Formula	Space group	Method	Result
Mg3PdO2(BO3)2	C2/m	DFT-r2SCAN	average QTAIM charge of Mg 1.77 e; average QTAIM charge of Pd 1.47 e; average QTAIM charge of B 2.41 e; average QTAIM charge of O -1.45 e
Ba3Mg2Bi4	C2/m	r2SCAN+rVV10	average QTAIM charge of Ba 1.28 e; average QTAIM charge of Mg 1.46 e; average QTAIM charge of Bi -1.69 e
Ba3CoRu2O9	Cmcm	r2SCAN+U	average QTAIM charge of Ba 1.62 e; average QTAIM charge of Co 1.48 e; average QTAIM charge of Ru 2.01 e; average QTAIM charge of O -1.15 e
CaLaPt2	Fm-3m	DFT-r2SCAN	average QTAIM charge of Ca 1.37 e; average QTAIM charge of La 1.55 e; average QTAIM charge of Pt -1.46 e
Ca10(PO4)6Te	P-3	DFT-r2SCAN	average QTAIM charge of Ca 1.64 e; average QTAIM charge of P 3.87 e; average QTAIM charge of O -1.59 e; average QTAIM charge of Te -1.39 e
CsLiMoBr6	C2	r2SCAN+U+rVV10	average QTAIM charge of Cs 0.88 e; average QTAIM charge of Li 0.91 e; average QTAIM charge of Mo 1.75 e; average QTAIM charge of Br -0.59 e
U2Ru3Be	R-3m	DFT-r2SCAN	average QTAIM charge of U 1.03 e; average QTAIM charge of Ru -1.16 e; average QTAIM charge of Be 1.40 e
CaCe2S2F4	I4/mmm	DFT-r2SCAN	average QTAIM charge of Ca 1.70 e; average QTAIM charge of Ce 2.06 e; average QTAIM charge of S -1.24 e; average QTAIM charge of F -0.84 e
Hf3RuPd2	P4/mmm	DFT-r2SCAN	average QTAIM charge of Hf 1.55 e; average QTAIM charge of Ru -1.65 e; average QTAIM charge of Pd -1.50 e
La5Sn	C2/m	DFT-r2SCAN	average QTAIM charge of La 0.35 e; average QTAIM charge of Sn -1.74 e
Ca3GaSb3	Cmce	r2SCAN+rVV10	average QTAIM charge of Ca 1.43 e; average QTAIM charge of Ga 0.07 e; average QTAIM charge of Sb -1.45 e
SmRhO3	Pnma	DFT-r2SCAN	average QTAIM charge of Sm 2.21 e; average QTAIM charge of Rh 1.30 e; average QTAIM charge of O -1.17 e
La2Y2S3	C2/m	r2SCAN+rVV10	average QTAIM charge of La 1.37 e; average QTAIM charge of Y 1.18 e; average QTAIM charge of S -1.70 e
C13H21Cl2FN2Pd	P-1	r2SCAN+rVV10	average QTAIM charge of N -1.00 e; average QTAIM charge of H 0.06 e; average QTAIM charge of Pd 0.62 e; average QTAIM charge of C 0.11 e; average QTAIM charge of Cl -0.28 e; average QTAIM charge of F -0.78 e
Mg2GeSe4	I-42m	r2SCAN+rVV10	average QTAIM charge of Mg 1.65 e; average QTAIM charge of Ge 1.07 e; average QTAIM charge of Se -1.09 e
YScAg4	P4/mmm	DFT-r2SCAN	average QTAIM charge of Y 1.65 e; average QTAIM charge of Sc 1.59 e; average QTAIM charge of Ag -0.81 e
Zr5Si2Bi2	Cmce	DFT-r2SCAN	average QTAIM charge of Zr 1.25 e; average QTAIM charge of Si -1.75 e; average QTAIM charge of Bi -1.37 e
Hf2GeC MAX phase	-	DFT-r2SCAN	average QTAIM charge of Hf 1.71 e; average QTAIM charge of Ge -1.18 e; average QTAIM charge of C -2.24 e
Fe3Ni6Ga	P21/m	DFT-r2SCAN	average QTAIM charge of Fe 0.37 e; average QTAIM charge of Ni -0.24 e; average QTAIM charge of Ga 0.34 e
CaI2	P-3m1	r2SCAN+rVV10	average QTAIM charge of Ca 1.52 e; average QTAIM charge of I -0.76 e
Li2Ta3N5	C2/m	DFT-r2SCAN	average QTAIM charge of Li 0.88 e; average QTAIM charge of Ta 2.40 e; average QTAIM charge of N -1.79 e
Ca6RuN5	Cmcm	DFT-r2SCAN	average QTAIM charge of Ca 1.42 e; average QTAIM charge of Ru 0.39 e; average QTAIM charge of N -1.78 e
SrO	P63/mmc	DFT-r2SCAN	average QTAIM charge of Sr 1.53 e; average QTAIM charge of O -1.53 e
LiAg2US4	P2/m	DFT-r2SCAN	average QTAIM charge of Li 0.90 e; average QTAIM charge of Ag 0.51 e; average QTAIM charge of U 2.14 e; average QTAIM charge of S -1.02 e
TlAuZrSe3	P2_1/m	r2SCAN+rVV10	average QTAIM charge of Tl 0.61 e; average QTAIM charge of Au -0.14 e; average QTAIM charge of Zr 2.01 e; average QTAIM charge of Se -0.83 e
CuAl	P6/mmm	DFT-r2SCAN	average QTAIM charge of Cu -1.43 e; average QTAIM charge of Al 1.43 e
YZr2Co3	P4/mmm	DFT-r2SCAN	average QTAIM charge of Y 1.44 e; average QTAIM charge of Zr 1.36 e; average QTAIM charge of Co -1.39 e
Ca4CuZn3	Pmm2	DFT-r2SCAN	average QTAIM charge of Ca 1.30 e; average QTAIM charge of Cu -1.36 e; average QTAIM charge of Zn -1.28 e
Mg2Pd2Zn15	R-3m	DFT-r2SCAN	average QTAIM charge of Mg 1.61 e; average QTAIM charge of Pd -0.73 e; average QTAIM charge of Zn -0.12 e
GdAl3C3	P63/mmc	DFT-r2SCAN	average QTAIM charge of Gd 1.68 e; average QTAIM charge of Al 2.33 e; average QTAIM charge of C -2.90 e
KCeON	R3m	DFT-r2SCAN	average QTAIM charge of K 0.79 e; average QTAIM charge of Ce 2.10 e; average QTAIM charge of O -1.32 e; average QTAIM charge of N -1.57 e
Ba3ScTa2O9	P-3m1	DFT-r2SCAN	average QTAIM charge of Ba 1.57 e; average QTAIM charge of Sc 2.04 e; average QTAIM charge of Ta 2.81 e; average QTAIM charge of O -1.37 e